tetragonal Sc<sub>6</sub>CuAuIn<sub>4</sub> (#139), (001) in-plane biaxial strain of -1.5%
functional: PBEsol
N(E) within ~0.4 eV of E<sub>F</sub>: 0.853 states/eV per atom
E<sub>strained</sub> − E<sub>unstrained</sub>: 2.167 meV atom⁻¹
average in-plane stress (tensile positive): -1.159 GPa

1T-NbS<sub>2</sub>
functional: HSE06+D3(BJ)
N(E) within ~0.4 eV of E<sub>F</sub>: 0.400 states/eV per atom

tetragonal AlGaPN (#119)
functional: HSE06
N(E) within ~0.4 eV of E<sub>F</sub>: 0.220 states/eV per atom
maximum zone-centre vibrational frequency of the computational cell: 490.9 cm^-1

Zr4Te3Se (I4mm)
functional: PBEsol
N(E) within ~0.4 eV of E<sub>F</sub>: 0.543 states/eV per atom
G<sub>Hill</sub>: 37.19 GPa
polycrystalline Young's modulus (Hill): 93.78 GPa
maximum zone-centre vibrational frequency of the computational cell: 214.8 cm^-1
alloy formation enthalpy from the P4/nmm parent compounds ZrSe and ZrTe: 15.29 meV atom⁻¹
ν<sub>VRH</sub>: 0.261

rhombohedral PbSi<sub>6</sub>C<sub>2</sub>Ge<sub>5</sub> (#160)
functional: N12
N(E) within ~0.4 eV of E<sub>F</sub>: 0.084 states/eV per atom

monoclinic Ni<sub>6</sub>Au<sub>3</sub>ZnCu<sub>2</sub> (#12)
functional: r2SCAN
N(E) within ~0.4 eV of E<sub>F</sub>: 0.878 states/eV per atom
spin polarization P close to the Fermi level: -59.84 %
maximum atom-resolved spin moment: 0.570 μB

trigonal CSn<sub>3</sub> (#156)
functional: HSE06
N(E) within ~0.4 eV of E<sub>F</sub>: 0.296 states/eV per atom

1T-PtSe2 (P-3m1)
functional: LDA
N(E) within ~0.4 eV of E<sub>F</sub>: 0.255 states/eV per atom

monoclinic Ba<sub>2</sub>SrLaO<sub>4</sub> (#12)
functional: r2SCAN
N(E) within ~0.4 eV of E<sub>F</sub>: 0.231 states/eV per atom
maximum zone-centre vibrational frequency of the computational cell: 372.0 cm^-1
alloy formation enthalpy from the C2/m parent compounds Ba<sub>3</sub>LaO<sub>4</sub> and Sr<sub>3</sub>LaO<sub>4</sub>: -9.919 meV atom⁻¹

Co3NiCu2Sn2 (Fmmm)
functional: r2SCAN
remark: doubtful: it relaxed to a cell whose proportions differ from the given one's by over 8%
N(E) within ~0.4 eV of E<sub>F</sub>: 0.583 states/eV per atom
spin polarization P close to the Fermi level: -28.25 %
maximum zone-centre vibrational frequency of the computational cell: 267.5 cm^-1
maximum atom-resolved spin moment: 1.612 μB
alloy formation enthalpy from the P4/mmm parent compounds Ni<sub>2</sub>CuSn and Co<sub>2</sub>CuSn: 15.54 meV atom⁻¹

monoclinic Ba<sub>2</sub>Au<sub>2</sub>Ag<sub>2</sub>SnGe<sub>3</sub> (#5)
functional: HISS+SOC
N(E) within ~0.4 eV of E<sub>F</sub>: 0.294 states/eV per atom

hexagonal W<sub>3</sub>Te<sub>4</sub> (#176), +3% [1-100] uniaxial strain
functional: SOGGA
N(E) within ~0.4 eV of E<sub>F</sub>: 0.570 states/eV per atom
E<sub>strained</sub> − E<sub>unstrained</sub>: 5.852 meV atom⁻¹
tension-positive uniaxial stress: 2.594 GPa

orthorhombic Cu<sub>3</sub>Au<sub>3</sub>Ga<sub>2</sub> (#69)
functional: rMS-RPBEl
N(E) within ~0.4 eV of E<sub>F</sub>: 0.311 states/eV per atom

triclinic Hf<sub>2</sub>SnSTe<sub>4</sub>Se (#1)
functional: rVV10
N(E) within ~0.4 eV of E<sub>F</sub>: 0.476 states/eV per atom
alloy formation enthalpy from the Cm parent compounds Hf<sub>2</sub>SnSSe<sub>5</sub> and Hf<sub>2</sub>SnSTe<sub>5</sub>: 4.315 meV atom⁻¹

YTe2 (P4/nmm)
functional: r2SCAN
remark: doubtful
N(E) within ~0.4 eV of E<sub>F</sub>: 0.158 states/eV per atom

Ta4Nb3 (P6/mmm)
functional: r2SCAN
N(E) within ~0.4 eV of E<sub>F</sub>: 0.898 states/eV per atom

orthorhombic BaMg<sub>2</sub>InGa (#42)
functional: HISS
N(E) within ~0.4 eV of E<sub>F</sub>: 0.452 states/eV per atom

cubic VCr (#221)
functional: r²SCAN+rVV10
N(E) within ~0.4 eV of E<sub>F</sub>: 1.032 states/eV per atom
mixing energy relative to V and Cr in the Im-3m structure: -84.44 meV atom⁻¹

rhombohedral SnGe<sub>2</sub>Sb<sub>2</sub>Te<sub>6</sub> (#160)
functional: LDA
N(E) within ~0.4 eV of E<sub>F</sub>: 0.265 states/eV per atom

trigonal Pt<sub>4</sub>S<sub>2</sub>Se<sub>5</sub>Te (#156)
functional: r²SCAN+rVV10
N(E) within ~0.4 eV of E<sub>F</sub>: 0.253 states/eV per atom

NaAg5Po2F2 (I4/mmm)
functional: HLE17
N(E) within ~0.4 eV of E<sub>F</sub>: 0.086 states/eV per atom

B2 YAg
functional: revTPSS
N(E) within ~0.4 eV of E<sub>F</sub>: 0.848 states/eV per atom

monoclinic Zr<sub>3</sub>TiZn<sub>2</sub>N<sub>2</sub> (#6)
functional: AM05
N(E) within ~0.4 eV of E<sub>F</sub>: 0.489 states/eV per atom

orthorhombic Ba<sub>5</sub>CaSr<sub>3</sub>Mg<sub>3</sub> (#35)
functional: r2SCAN
N(E) within ~0.4 eV of E<sub>F</sub>: 1.152 states/eV per atom
maximum zone-centre vibrational frequency of the computational cell: 166.1 cm^-1
alloy formation enthalpy from the P4/mmm parent compounds Ba<sub>2</sub>SrMg and Ca<sub>2</sub>SrMg: 7.268 meV atom⁻¹